GeSi₃ (space group Pmm2, orthorhombic), +1% biaxial strain in the (100) plane ({110} of the parent cubic lattice) | PBE0@PBE | calculated widest gap near the Fermi level 1.429 eV | calculated gap between filled and empty levels 1.429 eV
TlGaSe2 (space group I4/mcm) | PBEsol (remark: doubtful: the gap is so narrow that the bands may be crossed or inverted) | calculated band gap 0.10 eV [experiment: TlGaSe2 (C2/c): band gap = 1.93 eV (indirect)]